clean molybdenum (110) surface, reaction MoO2Cl2 → MoO2Cl* + Cl* at a full inhibitor layer of aniline (bound by aniline → C6H6N* + ½ H2; 2.6 per nm²), cell footprint 1.54 nm², gas pressure set to 10 Pa by transition-state theory on optB88-vdW//r²SCAN+rVV10 (remark: not checked against measurements; from a constrained structure, not a true saddle; the adsorbed precursor is ionized, so this holds only at about one per cell; the product can fall back, so it assumes a further step that takes 1 s; the top may be a constrained point on the way into the layer; with estimated vibrations) → log10 of the net rate per site in s⁻¹ at 250 °C, for this reaction in the absence of competing ones -8.7, log10 of the net rate per site in s⁻¹ at 400 °C, for this reaction in the absence of competing ones -10.0, log10 of the net rate per site in s⁻¹ at 550 °C, for this reaction in the absence of competing ones -10.7